DFT results

Compound  Case  Theory  Remark  Initial-state O 1s binding-energy shift (relative to its element's mean in the defect-free film) [eV]  Initial-state O 1s binding-energy shift (relative to the same atom without the defect) [eV]
amorphous InGaZnO4 generated with a cooling rate of 3 K/ps  O atom (bonded to 2 In, 1 Ga and 1 Zn; 1.67 Å from the defect) at interstitial H (charge -1; as a hydroxyl; nearest metals Zn at 2.4 Å, Ga at 2.5 Å, In at 2.6 Å, In at 2.7 Å and Zn at 3.0 Å)  r2SCAN meta-GGA  not checked against measurements; a learned potential made the glass; it may ionize in a larger cell; metals trap two of the electrons, and in HSE06 such forms are almost never as stable as charge +1; includes a lasting rearrangement of the glass; without the cell's charged background, about 0.2 eV higher per unit of positive charge; with the core hole its sign may differ  -0.18  0.34
a-In–Ga–Zn–O with cation ratio In:Ga:Zn = 1:2:1  O atom (neighbours Zn at 1.90 Å (which has 5 O), Zn at 1.96 Å (4 O), In at 2.11 Å (6 O), In at 2.33 Å (5 O); 2.55 Å from the defect) at an O vacancy holding two H (charge 0; as two H on metals; the missing O was bonded to 1 In, 2 Ga and 1 Zn; nearest metals Zn at 1.9 Å, Ga at 2.0 Å, In at 2.2 Å, Ga at 3.0 Å and Ga at 3.2 Å)  r2SCAN meta-GGA  not checked against measurements; a learned potential made the glass; includes a lasting rearrangement of the glass; with the core hole its sign may differ  -0.56  -0.59
a-In–Ga–Zn–O with cation ratio In:Ga:Zn = 4:2:3  O atom (bonded to 3 In and 1 Zn; 2.47 Å from the defect) at interstitial H (charge -1; as H on metal; nearest metals Ga at 1.8 Å, In at 1.8 Å, Zn at 2.5 Å, In at 2.8 Å and Ga at 2.8 Å)  r2SCAN meta-GGA  not checked against measurements; a learned potential made the glass; usually not the lowest form at this charge; without the cell's charged background, about 0.2 eV higher per unit of positive charge; with the core hole its sign may differ  -0.14  -0.24
a-In–Ga–Zn–O with cation ratio In:Ga:Zn = 3:2:1  O atom (bonded to 3 In; 3.18 Å from the defect) at an O vacancy holding two H (charge +2; as one H on metal and a hydroxyl; the missing O was bonded to 2 In, 1 Ga and 1 Zn; nearest metals Ga at 1.9 Å, Zn at 2.4 Å, In at 2.7 Å, In at 3.0 Å and In at 3.7 Å)  r2SCAN meta-GGA  not checked against measurements; a learned potential made the glass; without the cell's charged background, about 0.2 eV higher per unit of positive charge; with the core hole its sign may differ  -0.14  0.15
a-In-Ga-O (cation ratio In:Ga = 2:1)  O atom (bonded to 1 In and 2 Ga; to 2 In and 2 Ga without the defect; 3.91 Å from the defect) at interstitial H (charge -1; as H on metal; nearest metals In at 1.9 Å, In at 1.9 Å, Ga at 2.5 Å, Ga at 2.6 Å and In at 3.2 Å)  r2SCAN meta-GGA  not checked against measurements; a learned potential made the glass; usually not the lowest form at this charge; includes a lasting rearrangement of the glass; without the cell's charged background, about 0.2 eV higher per unit of positive charge; with the core hole its sign may differ  -0.04  -0.07
a-Ga2O3  O atom (bonded to 3 Ga; 3.32 Å from the defect) at an O vacancy holding one H (charge +1; as H on metal; the missing O was bonded to 4 Ga; nearest metals Ga at 1.8 Å, Ga at 2.1 Å, Ga at 2.2 Å, Ga at 2.3 Å and Ga at 3.4 Å)  r2SCAN meta-GGA  not checked against measurements; a learned potential made the glass; without the cell's charged background, about 0.2 eV higher per unit of positive charge; with the core hole its sign may differ  -0.02  0.26
amorphous In2O3  O atom (bonded to 3 In; 1.69 Å from the defect) at interstitial H (charge -1; as a hydroxyl; nearest metals In at 2.2 Å, In at 2.4 Å, In at 2.5 Å, In at 3.0 Å and In at 3.4 Å)  r2SCAN meta-GGA  not checked against measurements; a learned potential made the glass; it may ionize in a larger cell; metals trap two of the electrons, and in HSE06 such forms are almost never as stable as charge +1; without the cell's charged background, about 0.2 eV higher per unit of positive charge; with the core hole its sign may differ  -0.13  0.04
a-In–Ga–Zn–O with cation ratio In:Ga:Zn = 4:1:1  O atom (bonded to 2 In and 1 Ga; 2.79 Å from the defect) at an O vacancy (charge 0; the missing O was bonded to 2 In and 1 Ga; nearest metals In at 1.6 Å, In at 1.8 Å, Ga at 2.8 Å, In at 3.2 Å and In at 3.9 Å)  r2SCAN meta-GGA  not checked against measurements; a learned potential made the glass; includes a lasting rearrangement of the glass; with the core hole its sign may differ  0.05  0.33
a-In-Ga-O (cation ratio In:Ga = 3:1)  O atom (bonded to 3 In; to 4 In without the defect; 2.69 Å from the defect) at an O vacancy holding one H (charge +1; as H on metal; the missing O was bonded to 3 In and 1 Ga; nearest metals In at 2.1 Å, In at 2.4 Å, In at 2.5 Å, Ga at 3.2 Å and Ga at 3.4 Å)  r2SCAN meta-GGA  not checked against measurements; a learned potential made the glass; includes a lasting rearrangement of the glass; without the cell's charged background, about 0.2 eV higher per unit of positive charge; with the core hole its sign may differ  -0.19  -0.28
amorphous In-Zn oxide (In:Zn = 1:1)  O atom (neighbours Zn at 2.04 Å (which has 4 O), Zn at 2.07 Å (4 O), In at 2.15 Å (5 O), In at 2.21 Å (6 O); 2.74 Å from the defect) at an O vacancy (charge 0; the missing O was bonded to 2 In and 2 Zn; nearest metals Zn at 1.6 Å, In at 2.0 Å, Zn at 2.1 Å, In at 2.3 Å and Zn at 3.4 Å)  r2SCAN meta-GGA  not checked against measurements; a learned potential made the glass; it may ionize in a larger cell; with the core hole its sign may differ  0.04  0.28
a-Ga-Zn-O (cation ratio Ga:Zn = 2:1)  O atom (bonded to 2 Ga and 2 Zn; 2.91 Å from the defect) at an O vacancy holding two H (charge 0; as two H on metals; the missing O was bonded to 3 Ga; nearest metals Ga at 1.6 Å, Ga at 2.2 Å, Ga at 3.1 Å, Zn at 3.2 Å and Ga at 3.3 Å)  r2SCAN meta-GGA  not checked against measurements; a learned potential made the glass; with the core hole its sign may differ  0.40  0.54
a-In–Ga–Zn–O with cation ratio In:Ga:Zn = 1:3:6  O atom (bonded to 1 Ga and 2 Zn; 3.81 Å from the defect) at interstitial H (charge -1; as H on metal; nearest metals Zn at 1.6 Å, Zn at 1.6 Å, In at 2.7 Å, Zn at 3.1 Å and Zn at 3.2 Å)  r2SCAN meta-GGA  not checked against measurements; a learned potential made the glass; usually not the lowest form at this charge; includes a lasting rearrangement of the glass; without the cell's charged background, about 0.2 eV higher per unit of positive charge; with the core hole its sign may differ  -0.52  -0.08
a-In–Ga–Zn–O with cation ratio In:Ga:Zn = 5:1:3  O atom (bonded to 3 In; 3.79 Å from the defect) at interstitial H (charge -1; as a hydroxyl; nearest metals Zn at 2.5 Å, Zn at 2.6 Å, Zn at 2.6 Å, In at 2.9 Å and In at 2.9 Å)  r2SCAN meta-GGA  not checked against measurements; a learned potential made the glass; metals trap two of the electrons, and in HSE06 such forms are almost never as stable as charge +1; includes a lasting rearrangement of the glass; without the cell's charged background, about 0.2 eV higher per unit of positive charge; with the core hole its sign may differ  -0.28  -0.13
amorphous In-Ga-Zn oxide (In:Ga:Zn = 1:3:2)  O atom (bonded to 1 Ga and 3 Zn; to 1 Ga and 2 Zn without the defect; 3.11 Å from the defect) at interstitial H (charge -1; as a hydroxyl; nearest metals Ga at 2.3 Å, Zn at 2.6 Å, Ga at 2.7 Å, Zn at 2.9 Å and Zn at 3.3 Å)  r2SCAN meta-GGA  not checked against measurements; a learned potential made the glass; metals trap two of the electrons, and in HSE06 such forms are almost never as stable as charge +1; without the cell's charged background, about 0.2 eV higher per unit of positive charge; with the core hole its sign may differ  0.57  0.29
a-In–Ga–Zn–O with cation ratio In:Ga:Zn = 3:1:2  O atom (neighbours Zn at 1.89 Å (which has 4 O), In at 2.06 Å (5 O), In at 2.14 Å (5 O), In at 2.52 Å (6 O); 3.4 Å from the defect) at an O vacancy (charge 0; the missing O was bonded to 2 In, 1 Ga and 1 Zn; nearest metals In at 1.5 Å, In at 1.7 Å, Ga at 2.3 Å, Zn at 2.9 Å and Ga at 3.4 Å)  r2SCAN meta-GGA  not checked against measurements; a learned potential made the glass; includes a lasting rearrangement of the glass; with the core hole its sign may differ  -0.11  0.56
a-In-Ga-O (cation ratio In:Ga = 1:2)  O atom (bonded to 2 In and 1 Ga; 3.97 Å from the defect) at interstitial H (charge -1; as H on metal; nearest metals In at 1.8 Å, Ga at 2.1 Å, Ga at 3.1 Å, Ga at 3.4 Å and Ga at 3.7 Å)  r2SCAN meta-GGA  not checked against measurements; a learned potential made the glass; usually not the lowest form at this charge; without the cell's charged background, about 0.2 eV higher per unit of positive charge; with the core hole its sign may differ  -0.73  -0.09
a-In–Ga–Zn–O with cation ratio In:Ga:Zn = 2:1:1  O atom (bonded to 2 In, 1 Ga and 1 Zn; 3.94 Å from the defect) at an O vacancy (charge +2; the missing O was bonded to 1 In and 2 Ga; nearest metals In at 2.0 Å, Ga at 2.6 Å, Ga at 2.7 Å, Zn at 3.1 Å and Zn at 3.3 Å)  r2SCAN meta-GGA  not checked against measurements; a learned potential made the glass; without the cell's charged background, about 0.2 eV higher per unit of positive charge; with the core hole its sign may differ  0.20  -0.08
amorphous In-Ga oxide (In:Ga = 1:1)  O atom (bonded to 1 In and 2 Ga; 3.03 Å from the defect) at an O vacancy holding two H (charge +2; as one H on metal and a hydroxyl; the missing O was bonded to 1 In and 2 Ga; nearest metals Ga at 1.6 Å, In at 2.1 Å, Ga at 2.7 Å, Ga at 3.0 Å and In at 3.2 Å)  r2SCAN meta-GGA  not checked against measurements; a learned potential made the glass; without the cell's charged background, about 0.2 eV higher per unit of positive charge; with the core hole its sign may differ  0.17  0.01
a-In–Ga–Zn–O with cation ratio In:Ga:Zn = 2:1:2  O atom (bonded to 2 In and 1 Zn; 3.64 Å from the defect) at interstitial H (charge +1; as a hydroxyl; nearest metals In at 2.5 Å, In at 2.7 Å, In at 2.8 Å, Zn at 2.8 Å and In at 2.9 Å)  r2SCAN meta-GGA  not checked against measurements; a learned potential made the glass; includes a lasting rearrangement of the glass; without the cell's charged background, about 0.2 eV higher per unit of positive charge; with the core hole its sign may differ  -0.11  0.06
a-In-Zn-O (cation ratio In:Zn = 1:5)  O atom (bonded to 3 In and 1 Zn; 2.89 Å from the defect) at an O vacancy holding two H (charge +2; as one H on metal and a hydroxyl; the missing O was bonded to 1 In and 3 Zn; nearest metals Zn at 1.9 Å, Zn at 2.2 Å, In at 2.3 Å, Zn at 2.8 Å and Zn at 3.1 Å)  r2SCAN meta-GGA  not checked against measurements; a learned potential made the glass; without the cell's charged background, about 0.2 eV higher per unit of positive charge; with the core hole its sign may differ  0.02  0.03
a-In–Ga–Zn–O with cation ratio In:Ga:Zn = 1:1:2  O atom (bonded to 1 In, 1 Ga and 2 Zn; 3.03 Å from the defect) at an O vacancy holding two H (charge 0; as two H on metals; the missing O was bonded to 2 In and 2 Zn; nearest metals Zn at 2.1 Å, Zn at 2.2 Å, In at 2.2 Å, In at 2.5 Å and Zn at 3.5 Å)  r2SCAN meta-GGA  not checked against measurements; a learned potential made the glass; with the core hole its sign may differ  0.01  -0.17
amorphous In-Ga-Zn oxide (In:Ga:Zn = 2:2:1)  O atom (bonded to 1 In and 2 Ga; 3.86 Å from the defect) at interstitial H (charge -1; as H on metal; nearest metals In at 1.7 Å, Ga at 2.5 Å, Ga at 2.6 Å, Zn at 3.2 Å and Ga at 3.3 Å)  r2SCAN meta-GGA  not checked against measurements; a learned potential made the glass; usually not the lowest form at this charge; includes a lasting rearrangement of the glass; without the cell's charged background, about 0.2 eV higher per unit of positive charge; with the core hole its sign may differ  -0.06  0.02